{"compound": "hydroxylated wurtzite ZnO(0001), with 5.6 bridging OH per nm²", "system": "C atom (in C2H5OZn; bonded to 2 H, O and C) of the adsorbed product of the step O-ZnEt* + N2O → O-Zn(OEt)* + N2 (earlier: ZnEt2 binds at O-H and loses Et as C2H6), coverage 0.92 per nm²", "method": "PBEsol ΔSCF on r²SCAN+rVV10 geometries", "remark": "its lab check passed, but had no case like this; the slab has an unscreened polarization field; the slab's own field lowers the top's lines by roughly 0.2 eV against the substrate's; the product may have lower forms", "C 1s binding energy (referenced to the vacuum level of the adsorbate-free surface, calibrated to one measured line) [eV]": 289.25}
{"compound": "hydroxylated m-HfO₂(1̄11) with 2.3 terminal OH, 2.3 bridging OH and 2.3 H₂O per nm²", "system": "C atom (bonded to 2 H, O and C) of intact adsorbed EtOH, surface concentration Γ = 0.76 nm⁻²", "method": "r²SCAN ΔSCF on r²SCAN+rVV10 geometries", "remark": "its lab check passed, but had no case like this", "C 1s binding energy (referenced to the vacuum level of the adsorbate-free surface, calibrated to one measured line) [eV]": 291.96}
{"compound": "am-InGaZnO₄ with a surface OH concentration of 6.9 per nm²", "system": "C atom (in C6H19N3OTa; bonded to 3 H and N; one of 6 alike) of the adsorbed product of the step O-Ta(NMe2)4* + H2O → O-Ta(NMe2)3(OH)* + HNMe2 (earlier: Ta(NMe2)5 binds at O-H and loses NMe2 as HNMe2), surface concentration Γ = 0.86 nm⁻²", "method": "HSE06 ΔSCF on r²SCAN+rVV10 geometries", "remark": "its lab check passed, but had no case like this; one small patch, and a learned potential made the glass; the surface is metastable, as it has a lower form; the product may have lower forms", "C 1s binding energy (referenced to the vacuum level of the adsorbate-free surface, calibrated to one measured line) [eV]": 290.25}
{"compound": "bare Ge(100) slab with p(2×2) dimer buckling", "system": "C atom (bonded to 3 C and Ru) of intact adsorbed Ru(EtCp)2, surface concentration Γ = 0.78 nm⁻²", "method": "PBEsol ΔSCF on r²SCAN+rVV10 geometries", "remark": "its lab check passed, but had no case like this; partly dissociated, with a bond stretched by over 18%; less sure, as electrons probably drifted into a level that the hole pulls down", "C 1s binding energy (referenced to the vacuum level of the adsorbate-free surface, calibrated to one measured line) [eV]": 290.05}
{"compound": "pristine iridium (111) substrate", "system": "C atom (in C10H9Co2O4; bonded to C, and to 3 Ir of the surface) of reacted dicobalt hexacarbonyl tert-butylacetylene (split into C10H9Co2O4 (on Ir), 2 × CO (on Ir) and H (on Ir)), surface concentration Γ = 0.63 nm⁻²", "method": "r²SCAN ΔSCF on r²SCAN+rVV10 geometries", "remark": "its lab check passed, but had no case like this; other products may be lower", "C 1s binding energy (referenced to the Fermi level, calibrated to one measured line) [eV]": 284.11}
{"compound": "clean InP(110) slab", "system": "C atom (bonded to O and 2 C) of intact adsorbed hexafluoroacetylacetone (enol), surface concentration Γ = 0.68 nm⁻²", "method": "r²SCAN ΔSCF on r²SCAN+rVV10 geometries", "remark": "its lab check passed, but had no case like this", "C 1s binding energy (referenced to the vacuum level of the adsorbate-free surface, calibrated to one measured line) [eV]": 291.09}
{"compound": "α-cristobalite SiO₂(101) surface with 2.4 OSi(CH3)3 and 2.4 OH groups per nm²", "system": "C atom (in a molecule with no bond to the surface; bonded to 2 H and 2 C) of intact adsorbed EtCOOH, surface concentration Γ = 0.61 nm⁻²", "method": "r²SCAN ΔSCF on r²SCAN+rVV10 geometries", "remark": "its lab check passed, but had no case like this; one of several forms of this termination; at best metastable, as a reacted form is lower", "C 1s binding energy (referenced to the vacuum level of the adsorbate-free surface, calibrated to one measured line) [eV]": 290.44}
{"compound": "AlN(0001), with three F for every four top Al atoms", "system": "C atom (bonded to H and 2 C; C-C 1.39 Å) of intact adsorbed aniline, coverage 1.00 per nm²", "method": "HSE06 ΔSCF on r²SCAN+rVV10 geometries", "remark": "its lab check passed, but had no case like this; the slab has an unscreened polarization field; the slab's own field lowers the top's lines by roughly 0.55 eV against the substrate's; a bond of the surface opens", "C 1s binding energy (referenced to the vacuum level of the adsorbate-free surface, calibrated to one measured line) [eV]": 290.91}
{"compound": "ZrO₂(1̄11) (monoclinic, hydroxylated, bridging OH at 4.5 nm⁻²)", "system": "C atom (bonded to 3 H and C) of intact adsorbed BuNH2, surface concentration Γ = 0.75 nm⁻²", "method": "HSE06 ΔSCF on r²SCAN+rVV10 geometries", "remark": "its lab check passed, but had no case like this; a bond of the surface opens", "C 1s binding energy (referenced to the vacuum level of the adsorbate-free surface, calibrated to one measured line) [eV]": 289.49}
{"compound": "bare Rh(111)", "system": "C atom (in a molecule with no bond to the surface; bonded to 3 H and C; one of 3 alike) of intact adsorbed GaEt3, coverage 1.01 per nm²", "method": "RPBE ΔSCF on r²SCAN+rVV10 geometries", "remark": "its lab check passed, but had no case like this; at best metastable, as a reacted form is lower; a charge-transfer final state, so the main line may lie higher", "C 1s binding energy (referenced to the Fermi level, calibrated to one measured line) [eV]": 284.42}
{"compound": "am-Al₂O₃ with a surface OH concentration of 7.2 per nm²", "system": "C atom (bonded to 3 H and N; one of 4 alike) of intact adsorbed Mo(NtBu)2(NMe2)2, surface concentration Γ = 0.45 nm⁻²", "method": "PBEsol ΔSCF on r²SCAN+rVV10 geometries", "remark": "its lab check passed, but had no case like this; one small patch, and a learned potential made the glass; the surface is metastable, as it has a lower form; at best metastable, as a reacted form is lower; a bond of the surface opens", "C 1s binding energy (referenced to the vacuum level of the adsorbate-free surface, calibrated to one measured line) [eV]": 290.59}
{"compound": "pristine tungsten (110) substrate", "system": "C atom (in CH3N; bonded to 3 H and N) of the adsorbed product of the step NMe2* → NMe* + CH3* (earlier: NMe2 is adsorbed alone), surface concentration Γ = 0.88 nm⁻²", "method": "PBEsol ΔSCF on r²SCAN+rVV10 geometries", "remark": "its lab check passed, but had no case like this; the product may have lower forms", "C 1s binding energy (referenced to the Fermi level, calibrated to one measured line) [eV]": 285.19}
{"compound": "diamond(100)-2×1, clean, symmetric-dimer model", "system": "surface C atom (bonded to 3 C, and to C of the adsorbate; 0.1 Å above the adsorbate-free surface's top heavy atom; one of 3 alike) beside intact adsorbed acetylacetone (enol), surface concentration Γ = 0.99 nm⁻²", "method": "r²SCAN ΔSCF on r²SCAN+rVV10 geometries", "remark": "at best metastable, as a reacted form is lower", "C 1s binding energy (referenced to the vacuum level of the adsorbate-free surface, calibrated to one measured line) [eV]": 290.39, "ΔE_B(C 1s) relative to the substrate line [eV]": -0.56, "C 1s core-level shift excluding final-state screening, relative to the same line of the substrate [eV]": -0.47, "C 1s core-level shift from the substrate line (final-state part only) [eV]": -0.09}
{"compound": "pristine cobalt (0001) substrate", "system": "C atom (in CH3; bonded to 3 H, and to 3 Co of the surface) of reacted SiMe3(NHSiMe3) (split into C5H16NSi2 (on Co) and CH3 (on Co)), surface concentration Γ = 0.68 nm⁻²", "method": "RPBE ΔSCF on r²SCAN+rVV10 geometries", "remark": "its lab check passed, but had no case like this; other products may be lower", "C 1s binding energy (referenced to the Fermi level, calibrated to one measured line) [eV]": 283.93}
{"compound": "C-type (bixbyite) In₂O₃(111) without adsorbates", "system": "C atom (bonded to H and 2 C) of intact adsorbed hexafluoroacetylacetone (enol), surface concentration Γ = 0.56 nm⁻²", "method": "HSE06 ΔSCF on r²SCAN+rVV10 geometries", "remark": "its lab check passed, but had no case like this", "C 1s binding energy (referenced to the vacuum level of the adsorbate-free surface, calibrated to one measured line) [eV]": 289.45}
{"compound": "0.25 ML O(fcc)/Pt(111)-(2×2)", "system": "C atom (in C8H10O2Ru; bonded to 2 H, C and Ru; one of 2 alike) of the adsorbed product of the step Ru(dmbd)(CO)3 → Ru(dmbd)(CO)2* + CO* (dmbd = 2,3-dimethylbutadiene), surface concentration Γ = 0.94 nm⁻²", "method": "RPBE ΔSCF on r²SCAN+rVV10 geometries", "remark": "its lab check passed, but had no case like this; the program warned about the relaxation's electronic state; the product may have lower forms", "C 1s binding energy (referenced to the Fermi level, calibrated to one measured line) [eV]": 283.83}